- Hf2Te6Ti (P-3m1), +1% biaxial strain in the (0001) plane: r²SCAN+D3(BJ) V/N 30 Å³/atom